Computed values

formula & space group & case & functional & remark & result \\
\hline
InGaNAs & R3m, no. 160 & - & PBE & doubtful & density of states within about 0.4 eV of the Fermi energy 0.090 states/eV per atom \\
Te$_5$Se$_3$ & I4/mmm, no. 139 & - & PBEsol & - & density of states within about 0.4 eV of the Fermi energy 0.586 states/eV per atom; maximum phonon frequency at Γ (simulation cell) 154.7 cm-1 \\
1T-VS2 & P-3m1 & - & PBE+D3(BJ) & - & density of states within about 0.4 eV of the Fermi energy 0.603 states/eV per atom \\
TaW$_3$Se$_4$Te$_4$ & P3m1, no. 156 & - & optB88-vdW & - & density of states within about 0.4 eV of the Fermi energy 0.219 states/eV per atom \\
InGa$_2$SbBi$_2$ & P3m1, no. 156 & Pb$_{\mathrm{Ga}}$ (next to 4 Bi), site fraction 1/8 & SCAN & - & density of states within about 0.4 eV of the Fermi energy 0.157 states/eV per atom \\
Pt$_6$STe$_5$ & Cm, no. 8 & - & PBEsol & - & density of states within about 0.4 eV of the Fermi energy 0.466 states/eV per atom \\
θ-TaN & P-6m2 & - & r2SCAN & - & density of states within about 0.4 eV of the Fermi energy 0.038 states/eV per atom \\
ZrW$_2$ & Fd$\bar{3}$m, no. 227 & Sc$_{\mathrm{Zr}}$, 25% Sc-doped & revTPSS & - & density of states within about 0.4 eV of the Fermi energy 0.593 states/eV per atom \\
W3AlC2 & P63/mmc & Ga substituting for Al, 25% Ga & PBE & - & density of states within about 0.4 eV of the Fermi energy 0.607 states/eV per atom \\
fcc cobalt metal & - & Sn$_{\mathrm{Co}}$, site fraction 1/27 & WC & - & density of states within about 0.4 eV of the Fermi energy 1.138 states/eV per atom; spin polarisation near the Fermi level -63.68 %; highest spin moment of any atom 1.725 μB \\
Fe$_5$Co$_4$Ni & Cmmm, no. 65 & Mn$_{\mathrm{Fe}}$ (next to 4 Co and 4 Ni), 10% Mn-doped & LDA & - & density of states within about 0.4 eV of the Fermi energy 0.989 states/eV per atom; spin polarisation near the Fermi level -55.53 %; total spin moment m$_s$ of the cell 42.05 μB; highest spin moment of any atom 2.907 μB \\
Ca$_3$ZnCu$_2$O$_6$ & P2/m, no. 10 & - & r2SCAN & - & density of states within about 0.4 eV of the Fermi energy 0.139 states/eV per atom \\
Pt$_4$SiGe$_3$ & Pm, no. 6 & Ag$_{\mathrm{Pt}}$ (site 3 of 4), 6.25% Ag-doped & PBEsol & - & density of states within about 0.4 eV of the Fermi energy 0.292 states/eV per atom \\
yttrium hexaboride & Pm$\bar{3}$m, no. 221 & C$_{\mathrm{B}}$, 16.7% C-doped & LDA & - & density of states within about 0.4 eV of the Fermi energy 0.232 states/eV per atom \\
TaNb3As2P2 & Pmm2 & S substituting for P (next to 6 Nb), 12.5% S & PBEsol & - & density of states within about 0.4 eV of the Fermi energy 0.263 states/eV per atom \\
V$_2$CSi & R$\bar{3}$m, no. 166 & N$_{\mathrm{C}}$, 25% N-doped & r2SCAN & - & density of states within about 0.4 eV of the Fermi energy 0.883 states/eV per atom \\